DFT results

compound	symmetry	functional	result
Sc<sub>4</sub>IrCu<sub>3</sub>	R-3m, rhombohedral	DFT (r2SCAN)	ω<sub>p</sub> 4.39 eV; RMS Fermi velocity 4.18 ×10⁵ m/s; product of electrical resistivity ρ and carrier mean free path λ 11.3 ×10⁻¹⁶ Ω m²; ω<sub>p</sub>,min 4.31 eV; ω<sub>p</sub>,max 4.43 eV; product of resistivity and electron mean free path along the most favourable axis 11.1 ×10⁻¹⁶ Ω m²
Pd<sub>6</sub>AuSb	P4/mmm, tetragonal	DFT (r2SCAN)	ω<sub>p</sub> 4.51 eV; RMS Fermi velocity 4.08 ×10⁵ m/s; product of electrical resistivity ρ and carrier mean free path λ 11.6 ×10⁻¹⁶ Ω m²; ω<sub>p</sub>,min 4.49 eV; ω<sub>p</sub>,max 4.56 eV; product of resistivity and electron mean free path along the most favourable axis 11.4 ×10⁻¹⁶ Ω m²
ordered Sr<sub>0.5</sub>Ca<sub>0.5</sub>Ni<sub>2</sub>Si	P-6m2, hexagonal	DFT (r2SCAN)	ω<sub>p</sub> 5.29 eV; RMS Fermi velocity 5.84 ×10⁵ m/s; product of electrical resistivity ρ and carrier mean free path λ 11.0 ×10⁻¹⁶ Ω m²; ω<sub>p</sub>,min 1.71 eV; ω<sub>p</sub>,max 6.37 eV; product of resistivity and electron mean free path along the most favourable axis 7.74 ×10⁻¹⁶ Ω m²
B2 PrMg	-	DFT (r2SCAN)	ω<sub>p</sub> 3.48 eV; RMS Fermi velocity 3.60 ×10⁵ m/s; product of electrical resistivity ρ and carrier mean free path λ 16.3 ×10⁻¹⁶ Ω m²
SrPdIn<sub>2</sub>Si	I4mm, tetragonal	DFT (r2SCAN)	ω<sub>p</sub> 5.17 eV; RMS Fermi velocity 8.14 ×10⁵ m/s; product of electrical resistivity ρ and carrier mean free path λ 15.2 ×10⁻¹⁶ Ω m²; ω<sub>p</sub>,min 5.04 eV; ω<sub>p</sub>,max 5.23 eV; product of resistivity and electron mean free path along the most favourable axis 15.1 ×10⁻¹⁶ Ω m²
Y<sub>2</sub>NiRhAl	Imm2, orthorhombic	DFT (r2SCAN)	ω<sub>p</sub> 4.11 eV; RMS Fermi velocity 4.02 ×10⁵ m/s; product of electrical resistivity ρ and carrier mean free path λ 12.8 ×10⁻¹⁶ Ω m²; ω<sub>p</sub>,min 2.75 eV; ω<sub>p</sub>,max 5.36 eV; product of resistivity and electron mean free path along the most favourable axis 9.17 ×10⁻¹⁶ Ω m²
FeRh<sub>4</sub>CuIn<sub>2</sub>	P4/mmm, tetragonal	DFT (r2SCAN)	ω<sub>p</sub> 4.44 eV; RMS Fermi velocity 6.03 ×10⁵ m/s; product of electrical resistivity ρ and carrier mean free path λ 17.3 ×10⁻¹⁶ Ω m²; ω<sub>p</sub>,min 4.40 eV; ω<sub>p</sub>,max 4.46 eV; product of resistivity and electron mean free path along the most favourable axis 17.1 ×10⁻¹⁶ Ω m²
ZrAuZn	P6<sub>3</sub>/mmc, hexagonal	DFT (r2SCAN)	ω<sub>p</sub> 5.23 eV; RMS Fermi velocity 6.37 ×10⁵ m/s; product of electrical resistivity ρ and carrier mean free path λ 11.8 ×10⁻¹⁶ Ω m²; ω<sub>p</sub>,min 3.45 eV; ω<sub>p</sub>,max 7.62 eV; product of resistivity and electron mean free path along the most favourable axis 5.81 ×10⁻¹⁶ Ω m²
PdPtCu<sub>2</sub>	Cmmm, orthorhombic	DFT (r2SCAN)	ω<sub>p</sub> 6.24 eV; RMS Fermi velocity 5.84 ×10⁵ m/s; product of electrical resistivity ρ and carrier mean free path λ 8.54 ×10⁻¹⁶ Ω m²; ω<sub>p</sub>,min 5.71 eV; ω<sub>p</sub>,max 6.98 eV; product of resistivity and electron mean free path along the most favourable axis 6.31 ×10⁻¹⁶ Ω m²
EuYPd2	Amm2	DFT (r2SCAN)	ω<sub>p</sub> 3.28 eV; RMS Fermi velocity 3.83 ×10⁵ m/s; product of electrical resistivity ρ and carrier mean free path λ 18.8 ×10⁻¹⁶ Ω m²; ω<sub>p</sub>,min 2.97 eV; ω<sub>p</sub>,max 3.45 eV; product of resistivity and electron mean free path along the most favourable axis 16.0 ×10⁻¹⁶ Ω m²
Ba<sub>3</sub>Pd<sub>7</sub>Al<sub>2</sub>	R-3m, rhombohedral	DFT (r2SCAN)	ω<sub>p</sub> 3.15 eV; RMS Fermi velocity 4.65 ×10⁵ m/s; product of electrical resistivity ρ and carrier mean free path λ 24.4 ×10⁻¹⁶ Ω m²; ω<sub>p</sub>,min 2.64 eV; ω<sub>p</sub>,max 3.98 eV; product of resistivity and electron mean free path along the most favourable axis 16.1 ×10⁻¹⁶ Ω m²
CoRhGa<sub>2</sub>	Fm-3m, cubic	DFT (r2SCAN)	ω<sub>p</sub> 4.88 eV; RMS Fermi velocity 6.85 ×10⁵ m/s; product of electrical resistivity ρ and carrier mean free path λ 14.6 ×10⁻¹⁶ Ω m²